Relaxed structures from a DFT study of the etch step (*O)3SiF + HF(g) → (*O)2SiF2 + *OH (HF breaking the Si-O back bond; biaxially strained by +4%) on α-cristobalite SiO2(101) with 4.9 single silanols per nm²

They can include metastable forms, forms that only their symmetry keeps from distorting, and reference structures, such as a clean host or a free molecule. Many lattices were held, and may come from another functional. Learned potentials proposed many of the starting structures, and made any amorphous part.

A slab (2 F, 16 H, 63 O and 32 Si atoms), relaxed in r2SCAN+rVV10 with the first 40 atoms held:
113
Lattice="13.371 0 0 -2.1345 13.1995 0 0 0 22.5" pbc="T T F"
H 7.363 2.926 6
H 3.487 6.226 6
H -0.39 9.526 6
H 9.105 12.826 6
H 1.799 0.191 6.474
H 11.294 3.491 6.474
H 7.417 6.791 6.474
H 3.541 10.091 6.474
O 6.095 1.146 7.332
O 2.218 4.446 7.332
O 11.713 7.746 7.332
O 7.837 11.046 7.332
Si 6.853 2.644 7.355
Si 2.976 5.944 7.355
Si -0.9 9.243 7.355
Si 8.595 12.543 7.355
Si 2.344 0.306 7.843
O 9.637 0.539 7.774
Si 11.839 3.606 7.843
O 5.761 3.838 7.774
Si 7.962 6.906 7.843
O 1.884 7.138 7.774
Si 4.086 10.206 7.843
O 11.379 10.438 7.774
O 0 2.928 7.898
O 9.494 6.228 7.898
O 5.618 9.528 7.898
O 1.742 12.828 7.898
Si 5.441 0.018 8.345
O 2.478 1.913 8.29
Si 1.565 3.317 8.345
O 11.973 5.213 8.29
Si 11.059 6.617 8.345
O 8.097 8.513 8.29
Si 7.183 9.917 8.345
O 4.22 11.813 8.29
O 8.118 2.68 8.414
O 4.241 5.98 8.414
O 0.365 9.28 8.414
O 9.86 12.58 8.414
Si 9.468 1.82 8.778
O 10.786 2.78 8.77
Si 5.592 5.12 8.775
O 6.908 6.085 8.766
Si 1.713 8.419 8.777
O 3.032 9.381 8.769
Si 11.206 11.716 8.776
O -0.844 12.678 8.771
O 5.471 0.594 9.848
O 11.112 7.231 9.829
O 7.239 10.497 9.843
O 1.605 3.888 9.852
O 9.307 1.295 10.302
O 5.437 4.576 10.281
O 1.538 7.881 10.287
O 11.005 11.165 10.276
O 9.598 5.7 11.315
Si 10.542 7.016 11.324
Si 6.693 10.311 11.348
Si 4.906 0.405 11.352
O 0.072 2.375 11.367
Si 1.041 3.676 11.353
O 5.657 9.071 11.4
O 1.803 12.309 11.392
O 9.682 8.314 11.73
O 5.922 11.683 11.723
Si 9.743 1.643 11.818
O 4.122 1.748 11.755
Si 5.866 4.922 11.8
O 0.212 4.998 11.759
Si 1.976 8.184 11.812
Si 11.459 11.466 11.795
O -0.401 10.948 12.003
O 11.227 1.1 12.114
O 9.691 3.216 12.138
O 7.378 4.424 12.066
O 5.822 6.511 12.072
O 3.494 7.702 12.055
O 1.906 9.763 12.147
O -1.966 13.049 12.106
O 11.781 6.849 12.341
O 6.154 0.194 12.357
Si 12.813 1.266 12.377
O 2.264 3.491 12.391
Si 8.945 4.638 12.355
Si 5.064 7.901 12.363
O 7.913 10.119 12.374
Si 1.154 11.179 12.355
O 4.825 4.128 12.741
Si 5.473 12.841 12.728
O 8.658 0.885 12.787
Si 3.733 2.936 12.79
Si -0.176 6.2 12.77
O 0.982 7.336 12.766
Si 9.345 9.488 12.795
O 10.475 10.644 12.774
O 13.015 1.733 13.918
H 7.581 2.031 13.916
O 9.121 5.165 13.879
O 5.363 8.253 13.92
O 1.366 11.733 13.866
H 10.012 5.231 14.238
F 5.41 12.248 14.19
H 0.526 1.655 14.294
O 3.584 2.39 14.307
O -0.441 5.651 14.274
O 9.301 8.936 14.312
H 5.077 9.1 14.272
F 6.849 2.345 14.404
H 8.666 8.246 14.522
H 1.013 11.224 14.599
H 0.228 5.101 14.688
H 4.409 2.176 14.757

A slab (2 F, 16 H, 63 O and 32 Si atoms), relaxed in r2SCAN+rVV10 with the first 40 atoms held:
113
Lattice="13.371 0 0 -2.1345 13.1995 0 0 0 22.5" pbc="T T F"
H 7.363 2.926 6
H 3.487 6.226 6
H -0.39 9.526 6
H 9.105 12.826 6
H 1.799 0.191 6.474
H 11.294 3.491 6.474
H 7.417 6.791 6.474
H 3.541 10.091 6.474
O 6.095 1.146 7.332
O 2.218 4.446 7.332
O 11.713 7.746 7.332
O 7.837 11.046 7.332
Si 6.853 2.644 7.355
Si 2.976 5.944 7.355
Si -0.9 9.243 7.355
Si 8.595 12.543 7.355
Si 2.344 0.306 7.843
O 9.637 0.539 7.774
Si 11.839 3.606 7.843
O 5.761 3.838 7.774
Si 7.962 6.906 7.843
O 1.884 7.138 7.774
Si 4.086 10.206 7.843
O 11.379 10.438 7.774
O 0 2.928 7.898
O 9.494 6.228 7.898
O 5.618 9.528 7.898
O 1.742 12.828 7.898
Si 5.441 0.018 8.345
O 2.478 1.913 8.29
Si 1.565 3.317 8.345
O 11.973 5.213 8.29
Si 11.059 6.617 8.345
O 8.097 8.513 8.29
Si 7.183 9.917 8.345
O 4.22 11.813 8.29
O 8.118 2.68 8.414
O 4.241 5.98 8.414
O 0.365 9.28 8.414
O 9.86 12.58 8.414
Si 9.47 1.819 8.78
O 10.787 2.782 8.762
Si 5.59 5.117 8.782
O 6.906 6.082 8.768
Si 1.711 8.416 8.778
O 3.031 9.382 8.772
Si 11.203 11.717 8.775
O -0.842 12.673 8.77
O 1.638 3.962 9.815
O 11.135 7.244 9.821
O 5.461 0.553 9.871
O 7.204 10.485 9.856
O 9.349 1.291 10.301
O 5.43 4.559 10.289
O 1.528 7.864 10.284
O 10.972 11.185 10.278
Si 4.823 0.308 11.334
O 0.242 2.361 11.306
Si 1.099 3.729 11.314
O 9.478 5.882 11.316
Si 10.544 7.094 11.312
O 1.704 12.22 11.296
O 5.699 8.913 11.356
Si 6.659 10.217 11.35
O 0.177 4.976 11.74
O 9.801 8.462 11.697
O 4.029 1.64 11.758
Si 9.868 1.763 11.757
Si 5.895 4.826 11.816
Si 1.95 8.143 11.817
O 5.826 11.537 11.805
Si 11.425 11.49 11.795
O 9.879 3.377 11.859
O 7.426 4.371 12.03
O -0.479 10.856 12.004
O 11.356 1.215 12.065
O 3.472 7.675 12.056
O -1.879 13.072 12.093
O 5.766 6.393 12.172
O 1.83 9.712 12.172
Si 12.936 1.311 12.338
O 2.359 3.64 12.319
Si 8.992 4.666 12.271
O 11.755 6.827 12.342
Si 1.074 11.127 12.319
O 5.995 0.022 12.428
Si 5.047 7.818 12.376
O 7.868 10.062 12.394
O 8.812 1.115 12.8
Si 3.713 2.874 12.758
O 4.943 3.922 12.766
Si -0.209 6.166 12.764
O 0.965 7.283 12.768
Si 9.344 9.548 12.803
O 10.383 10.785 12.804
Si 4.856 12.083 12.947
F 4.022 10.824 13.466
H 9.093 0.947 13.702
O 9.192 5.049 13.837
O 1.265 11.785 13.798
O -0.203 1.808 13.871
O 5.33 8.243 13.918
H 0.694 1.743 14.217
O 3.38 2.31 14.248
H 10.092 5.175 14.156
H 4.885 9.042 14.217
O -0.486 5.592 14.258
O 9.337 8.952 14.305
F 5.577 12.526 14.279
H 8.646 8.326 14.539
H 3.911 1.579 14.574
H 0.132 4.957 14.628
H 0.992 11.263 14.557

A slab (2 F, 16 H, 63 O and 32 Si atoms), relaxed in r2SCAN+rVV10 with the first 40 atoms held:
113
Lattice="13.371 0 0 -2.1345 13.1995 0 0 0 22.5" pbc="T T F"
H 7.363 2.926 6
H 3.487 6.226 6
H -0.39 9.526 6
H 9.105 12.826 6
H 1.799 0.191 6.474
H 11.294 3.491 6.474
H 7.417 6.791 6.474
H 3.541 10.091 6.474
O 6.095 1.146 7.332
O 2.218 4.446 7.332
O 11.713 7.746 7.332
O 7.837 11.046 7.332
Si 6.853 2.644 7.355
Si 2.976 5.944 7.355
Si -0.9 9.243 7.355
Si 8.595 12.543 7.355
Si 2.344 0.306 7.843
O 9.637 0.539 7.774
Si 11.839 3.606 7.843
O 5.761 3.838 7.774
Si 7.962 6.906 7.843
O 1.884 7.138 7.774
Si 4.086 10.206 7.843
O 11.379 10.438 7.774
O 0 2.928 7.898
O 9.494 6.228 7.898
O 5.618 9.528 7.898
O 1.742 12.828 7.898
Si 5.441 0.018 8.345
O 2.478 1.913 8.29
Si 1.565 3.317 8.345
O 11.973 5.213 8.29
Si 11.059 6.617 8.345
O 8.097 8.513 8.29
Si 7.183 9.917 8.345
O 4.22 11.813 8.29
O 8.118 2.68 8.414
O 4.241 5.98 8.414
O 0.365 9.28 8.414
O 9.86 12.58 8.414
Si 9.468 1.82 8.777
O 10.786 2.781 8.768
Si 5.592 5.119 8.779
O 6.908 6.084 8.766
Si 1.714 8.419 8.777
O 3.032 9.383 8.771
Si 11.206 11.717 8.774
O -0.842 12.676 8.773
O 5.465 0.597 9.849
O 1.607 3.9 9.844
O 11.116 7.225 9.832
O 7.217 10.514 9.839
O 9.301 1.279 10.287
O 5.44 4.575 10.287
O 1.538 7.887 10.291
O 11.017 11.154 10.274
O 9.69 5.61 11.318
Si 10.576 6.963 11.331
Si 6.699 10.27 11.349
Si 4.948 0.381 11.363
O 0.19 2.313 11.386
Si 1.094 3.657 11.359
O 5.798 8.928 11.378
O 1.921 12.221 11.415
O 4.057 1.643 11.803
Si 9.803 1.554 11.799
O 0.202 4.935 11.781
Si 5.921 4.855 11.806
Si 2.028 8.12 11.811
O 9.673 8.226 11.765
Si 11.495 11.415 11.791
O 5.81 11.547 11.784
O 11.32 1.053 11.985
O 7.447 4.373 12.006
O 3.55 7.638 11.988
O -0.344 10.921 11.961
O 9.745 3.121 12.169
O 5.862 6.427 12.157
O 1.973 9.696 12.2
O -1.906 12.982 12.155
O 6.223 0.252 12.347
Si 9.009 4.548 12.344
O 11.835 6.858 12.335
O 7.969 10.169 12.335
Si 1.202 11.098 12.322
Si 12.878 1.215 12.369
O 2.36 3.554 12.35
Si 5.105 7.836 12.365
Si 5.506 12.799 12.746
O 8.819 0.692 12.755
Si 3.767 2.888 12.815
O 4.946 3.991 12.753
Si -0.147 6.16 12.776
O 1.047 7.26 12.763
Si 9.345 9.447 12.775
O 10.545 10.54 12.76
O 13.049 1.683 13.91
O 9.182 5.094 13.866
O 5.171 8.343 13.902
O 1.252 11.591 13.907
F 5.351 12.268 14.225
H 10.006 4.88 14.314
O -0.43 5.635 14.286
H 6.031 8.46 14.318
O 9.085 8.896 14.277
H 0.321 1.177 14.424
O 3.699 2.412 14.351
H 2.067 11.435 14.397
H 0.385 12.703 14.491
H 3.077 1.711 14.594
H 9.571 8.119 14.566
H 0.207 5.038 14.687
F 2.014 0.262 14.836

A slab (2 F, 16 H, 63 O and 32 Si atoms), relaxed in r2SCAN+rVV10 with the first 40 atoms held:
113
Lattice="13.371 0 0 -2.1345 13.1995 0 0 0 22.5" pbc="T T F"
H 7.363 2.926 6
H 3.487 6.226 6
H -0.39 9.526 6
H 9.105 12.826 6
H 1.799 0.191 6.474
H 11.294 3.491 6.474
H 7.417 6.791 6.474
H 3.541 10.091 6.474
O 6.095 1.146 7.332
O 2.218 4.446 7.332
O 11.713 7.746 7.332
O 7.837 11.046 7.332
Si 6.853 2.644 7.355
Si 2.976 5.944 7.355
Si -0.9 9.243 7.355
Si 8.595 12.543 7.355
Si 2.344 0.306 7.843
O 9.637 0.539 7.774
Si 11.839 3.606 7.843
O 5.761 3.838 7.774
Si 7.962 6.906 7.843
O 1.884 7.138 7.774
Si 4.086 10.206 7.843
O 11.379 10.438 7.774
O 0 2.928 7.898
O 9.494 6.228 7.898
O 5.618 9.528 7.898
O 1.742 12.828 7.898
Si 5.441 0.018 8.345
O 2.478 1.913 8.29
Si 1.565 3.317 8.345
O 11.973 5.213 8.29
Si 11.059 6.617 8.345
O 8.097 8.513 8.29
Si 7.183 9.917 8.345
O 4.22 11.813 8.29
O 8.118 2.68 8.414
O 4.241 5.98 8.414
O 0.365 9.28 8.414
O 9.86 12.58 8.414
Si 9.468 1.819 8.775
O 10.784 2.783 8.768
Si 5.591 5.119 8.781
O 6.908 6.084 8.769
Si 1.713 8.417 8.773
O 3.033 9.379 8.771
Si 11.21 11.718 8.78
O -0.844 12.682 8.768
O 5.48 0.605 9.843
O 1.597 3.918 9.838
O 11.1 7.215 9.837
O 7.21 10.514 9.84
O 9.306 1.266 10.281
O 5.431 4.595 10.3
O 1.541 7.837 10.268
O 11.049 11.171 10.289
Si 4.923 0.401 11.346
Si 1.053 3.706 11.344
Si 10.537 7.001 11.335
Si 6.676 10.299 11.346
O 0.158 2.359 11.38
O 9.611 5.673 11.351
O 5.763 8.958 11.383
O 1.847 12.289 11.385
O 4.074 1.712 11.747
O 9.674 8.301 11.737
Si 9.776 1.577 11.795
Si 5.885 4.87 11.828
O 0.171 4.993 11.756
Si 1.989 8.158 11.783
Si 11.513 11.463 11.812
O 5.786 11.579 11.766
O 11.288 1.085 12.029
O 3.508 7.659 12.021
O -0.344 10.975 12.045
O 9.711 3.154 12.111
O 7.403 4.39 12.062
O 1.954 9.739 12.059
O -1.92 13.04 12.138
O 5.824 6.449 12.183
O 2.316 3.611 12.346
Si 5.064 7.856 12.341
O 6.185 0.277 12.353
Si 12.852 1.259 12.37
Si 8.974 4.569 12.36
O 11.78 6.867 12.356
O 7.925 10.18 12.353
Si 1.228 11.15 12.369
O 8.774 0.732 12.747
Si 5.471 12.824 12.739
Si 3.709 2.91 12.771
O 4.891 4.021 12.777
Si -0.176 6.208 12.769
O 1.001 7.322 12.751
Si 9.335 9.504 12.768
O 10.515 10.611 12.762
O 12.986 1.744 13.913
O 9.164 5.048 13.9
O 5.145 8.386 13.9
O 1.493 11.582 13.903
F 5.348 12.28 14.215
H 0.488 1.713 14.315
O 3.43 2.342 14.266
H 10.025 4.902 14.305
O -0.423 5.677 14.283
H 6.015 8.513 14.298
O 9.068 8.939 14.265
H 2.061 10.978 14.408
H 4.023 1.676 14.624
H 3.905 9.162 14.6
H 9.747 8.406 14.685
H 0.323 5.324 14.771
F 3.125 9.566 14.974

A slab (2 F, 16 H, 63 O and 32 Si atoms), relaxed in r2SCAN+rVV10 with the first 40 atoms held:
113
Lattice="13.371 0 0 -2.1345 13.1995 0 0 0 22.5" pbc="T T F"
H 7.363 2.926 6
H 3.487 6.226 6
H -0.39 9.526 6
H 9.105 12.826 6
H 1.799 0.191 6.474
H 11.294 3.491 6.474
H 7.417 6.791 6.474
H 3.541 10.091 6.474
O 6.095 1.146 7.332
O 2.218 4.446 7.332
O 11.713 7.746 7.332
O 7.837 11.046 7.332
Si 6.853 2.644 7.355
Si 2.976 5.944 7.355
Si -0.9 9.243 7.355
Si 8.595 12.543 7.355
Si 2.344 0.306 7.843
O 9.637 0.539 7.774
Si 11.839 3.606 7.843
O 5.761 3.838 7.774
Si 7.962 6.906 7.843
O 1.884 7.138 7.774
Si 4.086 10.206 7.843
O 11.379 10.438 7.774
O 0 2.928 7.898
O 9.494 6.228 7.898
O 5.618 9.528 7.898
O 1.742 12.828 7.898
Si 5.441 0.018 8.345
O 2.478 1.913 8.29
Si 1.565 3.317 8.345
O 11.973 5.213 8.29
Si 11.059 6.617 8.345
O 8.097 8.513 8.29
Si 7.183 9.917 8.345
O 4.22 11.813 8.29
O 8.118 2.68 8.414
O 4.241 5.98 8.414
O 0.365 9.28 8.414
O 9.86 12.58 8.414
Si 9.47 1.82 8.78
O 10.787 2.783 8.768
Si 5.591 5.118 8.783
O 6.908 6.082 8.767
Si 1.713 8.418 8.774
O 3.031 9.384 8.772
Si 11.207 11.717 8.776
O -0.842 12.676 8.772
O 1.601 3.934 9.827
O 11.125 7.228 9.83
O 7.22 10.508 9.841
O 5.447 0.586 9.853
O 9.324 1.289 10.297
O 5.436 4.574 10.294
O 1.532 7.869 10.28
O 11.019 11.164 10.279
Si 1.097 3.684 11.339
O 9.683 5.613 11.297
Si 10.572 6.965 11.322
Si 4.974 0.406 11.387
O 0.27 2.292 11.37
O 5.804 8.94 11.402
Si 6.71 10.278 11.357
O 1.94 12.258 11.518
O 9.668 8.228 11.748
Si 9.827 1.569 11.81
O 4.092 1.679 11.817
O 0.156 4.922 11.771
Si 5.917 4.857 11.815
Si 2.025 8.111 11.797
Si 11.507 11.418 11.796
O 5.83 11.563 11.783
O 11.353 1.094 12.003
O 7.445 4.379 12.014
O 3.549 7.634 11.969
O -0.334 10.91 11.952
O 9.747 3.135 12.183
O 5.86 6.432 12.156
O 1.95 9.682 12.183
O -1.893 12.984 12.17
O 6.28 0.306 12.327
O 2.381 3.651 12.307
Si 9.008 4.561 12.338
O 11.821 6.854 12.34
O 7.985 10.175 12.339
Si 12.915 1.231 12.366
Si 5.098 7.839 12.368
Si 1.209 11.096 12.354
O 8.866 0.691 12.769
Si 3.737 2.922 12.806
O 4.952 3.996 12.783
Si -0.158 6.157 12.77
O 1.051 7.24 12.751
Si 9.36 9.443 12.773
O 10.557 10.539 12.764
Si 5.534 12.813 12.754
O 9.193 5.144 13.849
O 13.057 1.733 13.903
O 5.138 8.321 13.914
O 1.325 11.563 13.937
F 5.377 12.275 14.225
H 0.574 1.775 14.274
O 3.39 2.415 14.296
H 10.001 4.901 14.312
O -0.423 5.645 14.287
H 5.986 8.505 14.327
O 9.148 8.867 14.274
H 9.392 7.951 14.435
H 0.996 10.941 14.595
H 2.144 12.709 14.635
H 3.935 1.708 14.686
H 0.29 5.195 14.748
F 4.725 0.237 15.076

A slab (2 F, 16 H, 63 O and 32 Si atoms), relaxed in r2SCAN+rVV10 with the first 40 atoms held:
113
Lattice="13.371 0 0 -2.1345 13.1995 0 0 0 22.5" pbc="T T F"
H 7.363 2.926 6
H 3.487 6.226 6
H -0.39 9.526 6
H 9.105 12.826 6
H 1.799 0.191 6.474
H 11.294 3.491 6.474
H 7.417 6.791 6.474
H 3.541 10.091 6.474
O 6.095 1.146 7.332
O 2.218 4.446 7.332
O 11.713 7.746 7.332
O 7.837 11.046 7.332
Si 6.853 2.644 7.355
Si 2.976 5.944 7.355
Si -0.9 9.243 7.355
Si 8.595 12.543 7.355
Si 2.344 0.306 7.843
O 9.637 0.539 7.774
Si 11.839 3.606 7.843
O 5.761 3.838 7.774
Si 7.962 6.906 7.843
O 1.884 7.138 7.774
Si 4.086 10.206 7.843
O 11.379 10.438 7.774
O 0 2.928 7.898
O 9.494 6.228 7.898
O 5.618 9.528 7.898
O 1.742 12.828 7.898
Si 5.441 0.018 8.345
O 2.478 1.913 8.29
Si 1.565 3.317 8.345
O 11.973 5.213 8.29
Si 11.059 6.617 8.345
O 8.097 8.513 8.29
Si 7.183 9.917 8.345
O 4.22 11.813 8.29
O 8.118 2.68 8.414
O 4.241 5.98 8.414
O 0.365 9.28 8.414
O 9.86 12.58 8.414
Si 9.467 1.818 8.775
O 10.783 2.784 8.77
Si 5.59 5.121 8.767
O 6.911 6.081 8.769
Si 1.715 8.419 8.781
O 3.033 9.382 8.769
Si 11.207 11.717 8.778
O -0.843 12.678 8.77
O 5.485 0.603 9.845
O 1.628 3.894 9.849
O 11.078 7.183 9.85
O 7.227 10.524 9.834
O 9.305 1.269 10.285
O 5.404 4.574 10.266
O 1.552 7.888 10.295
O 11.023 11.174 10.285
Si 6.714 10.288 11.345
Si 4.958 0.388 11.357
O 0.155 2.337 11.357
Si 1.09 3.659 11.356
Si 10.6 7.01 11.383
O 5.789 8.962 11.371
O 1.937 12.236 11.414
O 9.695 5.671 11.527
Si 9.809 1.549 11.794
O 4.089 1.674 11.78
Si 5.907 4.862 11.768
O 0.235 4.961 11.774
Si 2.049 8.152 11.811
O 9.721 8.299 11.774
Si -1.836 11.439 11.795
O 5.824 11.567 11.779
O 7.421 4.321 11.919
O -0.32 10.909 11.938
O 11.32 1.04 11.992
O 3.577 7.661 11.99
O 9.754 3.126 12.137
O 5.904 6.437 12.115
O -1.86 13.016 12.145
O 1.993 9.722 12.189
O 11.899 6.914 12.328
Si 5.139 7.837 12.344
O 7.976 10.174 12.335
O 6.227 0.269 12.357
Si 12.882 1.225 12.35
O 2.323 3.493 12.388
Si 8.953 4.506 12.357
Si 1.215 11.132 12.366
O 4.904 4.051 12.729
Si 5.509 12.813 12.744
O 8.821 0.708 12.764
Si 3.773 2.898 12.795
Si -0.104 6.185 12.779
O 1.101 7.27 12.778
Si 9.38 9.509 12.798
O 10.562 10.611 12.78
O 13.025 1.728 13.889
O 5.401 8.23 13.902
O 1.226 11.623 13.912
O 8.887 4.859 13.963
F 5.353 12.254 14.217
O 3.696 2.374 14.328
O -0.391 5.634 14.277
H 4.934 8.984 14.271
O 9.255 8.98 14.322
H 1.996 12.073 14.266
H 0.373 1.362 14.409
H 9.71 5.024 14.435
H 0.194 4.958 14.628
H 8.404 8.621 14.59
H 7.628 3.985 14.737
H 4.466 2.598 14.863
F 6.901 3.455 15.027

A slab (2 F, 16 H, 63 O and 32 Si atoms), relaxed in r2SCAN+rVV10 with the first 40 atoms held:
113
Lattice="13.371 0 0 -2.1345 13.1995 0 0 0 22.5" pbc="T T F"
H 7.363 2.926 6
H 3.487 6.226 6
H -0.39 9.526 6
H 9.105 12.826 6
H 1.799 0.191 6.474
H 11.294 3.491 6.474
H 7.417 6.791 6.474
H 3.541 10.091 6.474
O 6.095 1.146 7.332
O 2.218 4.446 7.332
O 11.713 7.746 7.332
O 7.837 11.046 7.332
Si 6.853 2.644 7.355
Si 2.976 5.944 7.355
Si -0.9 9.243 7.355
Si 8.595 12.543 7.355
Si 2.344 0.306 7.843
O 9.637 0.539 7.774
Si 11.839 3.606 7.843
O 5.761 3.838 7.774
Si 7.962 6.906 7.843
O 1.884 7.138 7.774
Si 4.086 10.206 7.843
O 11.379 10.438 7.774
O 0 2.928 7.898
O 9.494 6.228 7.898
O 5.618 9.528 7.898
O 1.742 12.828 7.898
Si 5.441 0.018 8.345
O 2.478 1.913 8.29
Si 1.565 3.317 8.345
O 11.973 5.213 8.29
Si 11.059 6.617 8.345
O 8.097 8.513 8.29
Si 7.183 9.917 8.345
O 4.22 11.813 8.29
O 8.118 2.68 8.414
O 4.241 5.98 8.414
O 0.365 9.28 8.414
O 9.86 12.58 8.414
Si 9.464 1.816 8.778
O 10.782 2.779 8.774
Si 5.592 5.12 8.775
O 6.907 6.085 8.765
Si 1.715 8.418 8.777
O 3.03 9.385 8.766
Si 11.21 11.717 8.78
O -0.845 12.684 8.767
O 5.461 0.618 9.845
O 1.589 3.934 9.833
O 11.103 7.236 9.829
O 7.243 10.493 9.841
O 9.292 1.25 10.298
O 5.458 4.567 10.285
O 1.573 7.864 10.287
O 11.065 11.18 10.297
H 5.951 12.453 11.064
Si 4.732 0.554 11.288
O -0.088 2.536 11.283
Si 0.905 3.812 11.289
O 9.37 5.939 11.305
Si 10.43 7.157 11.291
Si 6.563 10.347 11.304
O 5.592 9.057 11.357
O 1.705 12.413 11.356
O 3.822 1.874 11.51
O 8.765 3.435 11.649
O 0.079 5.161 11.61
O 9.671 8.539 11.605
O 5.678 11.679 11.572
O 12.602 0.056 11.796
Si 9.383 1.956 11.762
Si 5.501 5.149 11.794
O 4.802 6.6 11.826
Si 1.637 8.459 11.79
O 0.963 9.927 11.797
Si 11.139 11.788 11.796
Si 12.456 1.58 12.304
O 10.897 2.006 12.293
Si 8.585 4.915 12.286
O 7.015 5.272 12.338
O 3.155 8.58 12.318
Si 0.838 11.446 12.335
O -0.706 11.912 12.306
O 5.881 0.535 12.421
O 2.07 3.632 12.398
O 11.6 6.916 12.381
Si 4.706 8.128 12.352
O 7.751 10.191 12.386
Si 3.523 2.972 12.675
O 4.677 4.102 12.71
Si -0.319 6.282 12.712
O 0.805 7.446 12.74
Si 9.217 9.613 12.732
O 8.489 1.065 12.775
O 10.314 10.803 12.775
Si 7.073 0.755 13.452
O 12.965 1.798 13.828
O 9.14 5.01 13.804
O 5.191 8.295 13.886
O 1.326 11.596 13.873
H 10.09 4.992 13.962
H 0.504 1.579 14.05
O 3.405 2.268 14.131
H 6.131 8.355 14.084
H 2.208 11.294 14.108
O -0.529 5.618 14.177
O 9.036 8.918 14.184
F 6.657 1.977 14.371
F 5.059 12.717 14.408
H 0.17 5.075 14.549
H 4.213 2.179 14.645
H 9.8 8.53 14.619

A slab (2 F, 16 H, 63 O and 32 Si atoms), relaxed in r2SCAN+rVV10 with the first 40 atoms held:
113
Lattice="13.371 0 0 -2.1345 13.1995 0 0 0 22.5" pbc="T T F"
H 7.363 2.926 6
H 3.487 6.226 6
H -0.39 9.526 6
H 9.105 12.826 6
H 1.799 0.191 6.474
H 11.294 3.491 6.474
H 7.417 6.791 6.474
H 3.541 10.091 6.474
O 6.095 1.146 7.332
O 2.218 4.446 7.332
O 11.713 7.746 7.332
O 7.837 11.046 7.332
Si 6.853 2.644 7.355
Si 2.976 5.944 7.355
Si -0.9 9.243 7.355
Si 8.595 12.543 7.355
Si 2.344 0.306 7.843
O 9.637 0.539 7.774
Si 11.839 3.606 7.843
O 5.761 3.838 7.774
Si 7.962 6.906 7.843
O 1.884 7.138 7.774
Si 4.086 10.206 7.843
O 11.379 10.438 7.774
O 0 2.928 7.898
O 9.494 6.228 7.898
O 5.618 9.528 7.898
O 1.742 12.828 7.898
Si 5.441 0.018 8.345
O 2.478 1.913 8.29
Si 1.565 3.317 8.345
O 11.973 5.213 8.29
Si 11.059 6.617 8.345
O 8.097 8.513 8.29
Si 7.183 9.917 8.345
O 4.22 11.813 8.29
O 8.118 2.68 8.414
O 4.241 5.98 8.414
O 0.365 9.28 8.414
O 9.86 12.58 8.414
Si 9.465 1.816 8.777
O 10.785 2.772 8.768
Si 5.594 5.12 8.774
O 6.908 6.084 8.762
Si 1.716 8.418 8.777
O 3.031 9.385 8.763
Si 11.212 11.718 8.778
O -0.844 12.684 8.763
O 5.458 0.626 9.841
O 1.579 3.93 9.835
O 11.085 7.23 9.831
O 7.248 10.498 9.839
O 9.294 1.242 10.295
O 5.463 4.563 10.279
O 1.575 7.861 10.284
O 11.075 11.175 10.29
H 6.077 12.551 10.954
Si 4.748 0.629 11.294
Si 0.904 3.881 11.301
Si 10.422 7.225 11.302
Si 6.574 10.426 11.31
O -0.173 2.678 11.355
O 9.269 6.095 11.382
O 5.492 9.229 11.389
O 1.648 12.544 11.408
O 3.912 2 11.499
O 9.464 3.515 11.608
O 0.167 5.286 11.592
O 9.772 8.667 11.591
O 5.838 11.848 11.571
O 13.221 0.114 11.823
Si 9.574 1.916 11.754
Si 5.713 5.065 11.797
Si 1.822 8.371 11.799
Si 11.313 11.72 11.794
O 5.517 6.657 11.886
O 1.61 9.966 11.861
O 11.023 1.494 12.297
Si 12.635 1.521 12.348
O 7.203 4.683 12.28
Si 8.806 4.834 12.289
O 3.309 8.01 12.289
O -0.565 11.39 12.291
O 5.91 0.567 12.412
O 2.069 3.658 12.402
O 11.587 6.921 12.381
Si 4.915 8.074 12.377
O 7.737 10.161 12.399
Si 1.041 11.385 12.374
Si 3.555 3.073 12.67
O 4.645 4.268 12.713
Si -0.3 6.369 12.703
O 0.759 7.593 12.742
Si 9.248 9.7 12.725
O 8.453 1.359 12.774
O 10.254 10.969 12.759
Si 7.086 0.882 13.438
O 9.26 4.991 13.834
O 13.05 1.818 13.885
O 5.284 8.391 13.921
O 1.427 11.657 13.923
H 10.194 5.107 14.036
H 0.604 1.729 14.137
O 3.466 2.358 14.123
O -0.484 5.687 14.165
H 6.201 8.559 14.156
O 9.133 8.996 14.181
H 2.325 11.475 14.211
F 6.558 2.033 14.394
F 5.183 12.838 14.368
H 4.289 2.273 14.615
H 0.263 5.243 14.573
H 9.938 8.773 14.654
